DFT results

Formula; Case; Theory; Remark; Arrhenius activation energy for product desorption into the gas phase at 250 °C [eV]; log10 of the desorption rate constant of the gaseous product in s⁻¹ at 250 °C
a-SiO2 with a surface OH coverage of 4.1 per nm²; "reaction [CHO2]* + Mo(CO)6 → [CHO2]Mo(CO)5* + CO at a full inhibitor layer of HCOOH (bound by HCOOH + OH* → CHO2* + H2O; 4.1 per nm²), 1.45 nm² cell, gas at 10 Pa"; transition-state theory on optB88-vdW//r²SCAN+rVV10; "not checked against measurements; one patch of a glass that a learned potential made; the slab has a lower form; with estimated vibrations"; 0.16; 12.0